{"formula": "monoclinic Zn₂TeO₅", "sg": "C2/c", "xc": "DFT-r2SCAN", "formation energy [eV/atom]": -1.4}
{"formula": "monoclinic Ir₂Pt₄Si₅", "sg": "P2₁/m", "xc": "DFT-r2SCAN", "formation energy [eV/atom]": -0.7}